According to r²SCAN+rVV10, C6H10Cl4N2Pt (space group P21/c, No. 14) has a formation energy of -0.23 eV atom⁻¹. At the r2SCAN level, ordered PtSb0.5As0.5 (space group P3m1, No. 156) shows an average Bader volume per Pt atom of 21.1 Å³, an average Bader volume per Sb atom of 23.7 Å³ and an average Bader volume per As atom of 19.9 Å³.